Compound, Symmetry, System, Method, Remark, Energy of formation [eV]
Ga1 In3 N4, "P3m1, No. 156", "neutral In vacancy defect (VIn) (site 1 of 3), 32-atom supercell, elemental reference states", DFT (PBEsol), doubtful: it includes the strain energy of another functional's geometry, 6.2
S1 Sb2 Te2, "R3m, No. 160", "neutral antisite S on the Sb sublattice (SSb) (3-fold site), 35-atom supercell, elemental reference states", PBE+D3(BJ), -, 1.6
Hf1 O8 Ti2 V1, "P2/m, No. 10", "neutral native O interstitial (O_i), 24-atom supercell, elemental reference states", WC, doubtful: it includes the strain energy of another functional's geometry, 1.3
W4Mo3, I4/mmm, "neutral W vacancy (next to 4 Mo and 4 W), 35-atom cell, W-rich", PET-OMAD-S (machine-learned potential), -, 3.3
Pb2 S1 Se1, "Pmmm, No. 47", "neutral Se vacancy defect (VSe), +0.75% biaxial strain in the (100) plane (cubic {110}), 32-atom supercell, referenced to the pure elements", MACE-MPA-0 (machine-learned potential), -, 2.2
C3 Ge2 Si4 Sn1, "Cm, No. 8", "neutral C vacancy defect (VC) (next to 4 Si), 30-atom supercell, elemental reference states", PET-OMat-S (machine-learned potential), -, -1.4
Hf1 Nb1 O8 W2, "P2/m, No. 10", "neutral W vacancy defect (VW), 24-atom supercell, elemental reference states", DFT (PBE), doubtful: it includes the strain energy of another functional's geometry, 0.7
CdCr2Se4 spinel, -, "neutral antisite Cd on the Cr sublattice (CdCr), 28-atom supercell, elemental reference states", DFT (r2SCAN), -, 1.8
IrPt, R-3m, "neutral Pt vacancy, 32-atom cell, Ir-rich", DFT (PBEsol), doubtful, 1.4
O8 Ti3 Zr1, "Pm, No. 6", "neutral O vacancy defect (VO) (site 3 of 8), 24-atom supercell, elemental reference states", SevenNet-l3i5 (machine-learned potential), -, 5.9
S3 Sb1 Tl3, "R3m, No. 160", "neutral antisite Sb on the S sublattice (SbS), 28-atom supercell, elemental reference states", AM05, doubtful: it includes the strain energy of another functional's geometry, 1.8
Mg3 P4 Sb2, "P-43m, No. 215", "neutral Sb vacancy defect (VSb) (site 1 of 2), 36-atom supercell, elemental reference states", DFT (r2SCAN), -, -1.2
Cd3Be3S5Se, P3m1, "neutral Cd vacancy (site 2 of 3), 36-atom cell, from the pure elements", WC, doubtful: it includes the strain energy of another functional's geometry, 3.3
Sc3Al2N5, R-3m, "neutral Sc vacancy (site 2 of 2), 40-atom cell, from the pure elements", RPBE, doubtful: it includes the strain energy of another functional's geometry, 8.5
Mg1 O2 Zn1, "R-3m, No. 166", "neutral antisite Mg on the Zn sublattice (MgZn), 32-atom supercell, elemental reference states", DFT (PBE), -, -2.9
D88 V5Si3, -, "neutral Si vacancy defect (Va_Si), 32-atom cell, V-rich growth conditions", DFT (PBE), -, 2.1
SnGe3, P-4m2, "neutral Sn-on-Ge antisite (next to 4 Ge), 32-atom cell, Ge-rich", DFT (PBEsol), -, -0.2
L12 Pt3Fe, Pm-3m, "neutral Fe vacancy, 32-atom cell, Fe-rich", BLYP, doubtful: it includes the strain energy of another functional's geometry, -0.3
beta-Si3N4, -, "neutral Si vacancy defect (VSi), 28-atom cell, N-rich growth conditions", DFT (PBEsol), -, 9.1
Al1 Ga1 P1 Sb1, "R3m, No. 160", "neutral antisite Ga on the Al sublattice (GaAl), 28-atom supercell, elemental reference states", DFT (r2SCAN), doubtful: it includes the strain energy of another functional's geometry, 0.4
B8 Cr1 W1, "C2/m, No. 12", "neutral B vacancy defect (VB) (site 3 of 4), 30-atom supercell, elemental reference states", DFT (PBEsol), -, 2.4
In1 N4 Sc3, "Cmmm, No. 65", "neutral Sc vacancy defect (VSc) (site 1 of 2), 32-atom supercell, elemental reference states", DFT (LDA), doubtful: it includes the strain energy of another functional's geometry, 9.8
Hf2 S4 Te2 Zr1, -, "neutral Hf vacancy defect (VHf) in a sheet, 36-atom supercell, elemental reference states", SevenNet-0 (machine-learned potential), -, 4.8
rhombohedral GeSe, -, "neutral Se vacancy defect (VSe), 32-atom cell, Ge-rich growth conditions", MACE-MPA-0 (machine-learned potential), -, 1.2
N3 Ti1 Zr2, "I4/mmm, No. 139", "neutral Zr vacancy defect (VZr), 30-atom supercell, elemental reference states", PET-OMAD-S (machine-learned potential), -, 3.7
Cd1 In4 Mg1 O8, "F-43m, No. 216", "neutral O vacancy defect (VO) (next to 1 Cd and 3 In), 28-atom supercell, elemental reference states", MACE-MPA-0 (machine-learned potential), -, 4.3
Co2 Fe1 Pt1, "Pmmm, No. 47", "neutral antisite Co on the Pt sublattice (CoPt), 32-atom supercell, elemental reference states", DFT (PBEsol), -, 0.4
In2 O3, "R3m, No. 160", "neutral O vacancy defect (VO) (site 3 of 3), 35-atom cell, O-rich growth conditions", optB88-vdW, doubtful: it includes the strain energy of another functional's geometry, 3.6
Ba2BiTaO6, Pm, "neutral O interstitial, 30-atom cell, from the pure elements", r²SCAN+D3(BJ)-ATM, doubtful: it includes the strain energy of another functional's geometry, -1.3
Nb1 S2 Sn1, "P6_3/mmc, No. 194", "neutral antisite Sn on the Nb sublattice (SnNb), 32-atom supercell, elemental reference states", DFT (PBEsol), doubtful: it includes the strain energy of another functional's geometry, 5.2
TiMoSe2Te2, P-6m2, "neutral Ti vacancy, 24-atom cell, from the pure elements", PET-MAD-S 1.6 (machine-learned potential), doubtful: it includes the strain energy of another functional's geometry, 2.7
Mo1 S4 Ti1, "P-6m2, No. 187", "neutral S vacancy defect (VS) (next to 3 Ti), 24-atom supercell, elemental reference states", PET-MAD-S 1.6 (machine-learned potential), doubtful: it includes the strain energy of another functional's geometry, 1.5